{"compound": "hydroxylated monoclinic ZrO2(-111), with 4.5 bridging OH per nm²", "system": "MoOCl4 adsorbed, 1.33 nm² cell, gas at 10 Pa", "method": "transition-state theory on ωB97M-V//r2SCAN+rVV10", "remark": "not checked against measurements; includes a rearrangement of the surface", "lg θ_eq for molecular adsorption at 250 °C, with no reactions considered": 0.0}
{"compound": "(0001) surface of β-Si3N4 bearing 6.0 chlorine atoms and 6.0 NH groups per square nanometer", "system": "aniline adsorbed, 1.50 nm² supercell, gas pressure 10 Pa", "method": "transition-state theory on HSE06-D3(BJ)//r2SCAN+rVV10", "remark": "not checked against measurements", "lg θ_eq for molecular adsorption at 250 °C, with no reactions considered": -8.6}
{"compound": "a-SiO2 with an OH site density of 4.1 sites/nm²", "system": "bis(ethylbenzene)molybdenum adsorbed on a full inhibitor layer of (dimethylamino)trimethylsilane (bound by SiMe3(NMe2) + H* → SiC3H9* + C2H7N; 2.8 per nm²), 1.45 nm² supercell, gas pressure 10 Pa", "method": "transition-state theory on r2SCAN+rVV10", "remark": "not checked against measurements; one patch of a glass that a learned potential made; the slab has a lower form; with estimated vibrations", "lg θ_eq for molecular adsorption at 250 °C, with no reactions considered": -8.5}
{"compound": "amorphous MoO3 surface bearing 4.1 OH groups per square nanometer, a model of the native oxide on Mo metal", "system": "HfCl4 adsorbed on a full inhibitor layer of aniline (bound by aniline + OH* → C6H6N* + H2O; 2.7 per nm²), less one molecule per cell,, 1.46 nm² supercell, gas pressure 10 Pa", "method": "transition-state theory on optB88-vdW//r2SCAN+rVV10", "remark": "not checked against measurements; one patch of a glass that a learned potential made; with estimated vibrations", "lg θ_eq for molecular adsorption at 250 °C, with no reactions considered": -0.4}
{"compound": "bare molybdenum(110)", "system": "MoOCl4 adsorbed on a full inhibitor layer of butylphosphonic acid (bound by BuPO3H2 → PC4H10O3* + ½ H2; 5.9 per nm²), 1.54 nm² supercell, gas pressure 10 Pa", "method": "transition-state theory on optB88-vdW//r2SCAN+rVV10", "remark": "not checked against measurements; each molecule is taken to wait as the bound ion; the adsorbed precursor is ionized, so this holds only at about one per cell; with estimated vibrations", "lg θ_eq for molecular adsorption at 400 °C, with no reactions considered": -0.2}
{"compound": "a-Al2O3 with an OH site density of 7.2 sites/nm²", "system": "tetrakis(dimethylamido)hafnium adsorbed on a full inhibitor layer of bis(dimethylamino)dimethylsilane (bound by SiMe2(NMe2)2 + H* → SiC4H12N* + C2H7N; 1.8 per nm²), less one molecule per cell,, 1.11 nm² supercell, gas pressure 10 Pa", "method": "transition-state theory on rev-vdW-DF2//r2SCAN+rVV10", "remark": "not checked against measurements; crowded by its periodic images; one patch of a glass that a learned potential made; the slab has a lower form; with estimated vibrations", "lg θ_eq for molecular adsorption at 250 °C, with no reactions considered": -7.1}
{"compound": "bare ruthenium(0001)", "system": "RuO4 adsorbed on a full inhibitor layer of bis(dimethylamino)dimethylsilane (bound by SiMe2(NMe2)2 → SiC6H17N2* + ½ H2; 1.9 per nm²), 1.57 nm² supercell, gas pressure 10 Pa", "method": "transition-state theory on r2SCAN+rVV10", "remark": "not checked against measurements; the adsorbed precursor is ionized, so this holds only at about one per cell; with estimated vibrations", "lg θ_eq for molecular adsorption at 250 °C, with no reactions considered": 0.0}
{"compound": "clean (100) surface of TiN", "system": "WCl5 adsorbed on a full inhibitor layer of aniline (bound by aniline → C6H6N* + ½ H2; 4.5 per nm²), 1.78 nm² supercell, gas pressure 10 Pa", "method": "transition-state theory on r2SCAN+rVV10", "remark": "not checked against measurements; its electronic state is in doubt; the adsorbed precursor is ionized, so this holds only at about one per cell; with estimated vibrations", "lg θ_eq for molecular adsorption at 400 °C, with no reactions considered": -7.9}
{"compound": "bare tungsten(110)", "system": "tetrakis(tert-butoxo)hafnium adsorbed on a full inhibitor layer of bis(dimethylamino)dimethylsilane (bound by SiMe2(NMe2)2 → SiC4H12N* + C2H6N*; 1.3 per nm²), 1.48 nm² supercell, gas pressure 10 Pa", "method": "transition-state theory on r2SCAN+rVV10", "remark": "not checked against measurements; with estimated vibrations", "lg θ_eq for molecular adsorption at 250 °C, with no reactions considered": -9.0}
{"compound": "Cu2O(100) with 5.6×10¹⁴ cm⁻² bridging OH (copper native oxide model)", "system": "(ethylcyclopentadienyl)(pyrrolyl)ruthenium adsorbed, 1.43 nm² supercell, gas pressure 10 Pa", "method": "transition-state theory on HSE06-D3(BJ)//r2SCAN+rVV10", "remark": "not checked against measurements", "lg θ_eq for molecular adsorption at 250 °C, with no reactions considered": -2.5}
{"compound": "a-HfO2 with an OH site density of 6.7 sites/nm²", "system": "butylphosphonic acid adsorbed, 1.19 nm² supercell, gas pressure 10 Pa", "method": "transition-state theory on HSE06-D3(BJ)//r2SCAN+rVV10", "remark": "not checked against measurements; one patch of a glass that a learned potential made", "lg θ_eq for molecular adsorption at 250 °C, with no reactions considered": 0.0}
{"compound": "pristine C54-TiSi2(001)", "system": "tricarbonyl(trimethylenemethane)ruthenium adsorbed on a full inhibitor layer of butanal (bound by butanal → C4H7O* + H*; 3.8 per nm²), less one molecule per cell,, 1.57 nm² supercell, gas pressure 10 Pa", "method": "transition-state theory on rev-vdW-DF2//r2SCAN+rVV10", "remark": "not checked against measurements; the inhibitors move aside, over an unknown barrier; the slab has a lower form; with estimated vibrations", "lg θ_eq for molecular adsorption at 250 °C, with no reactions considered": -7.7}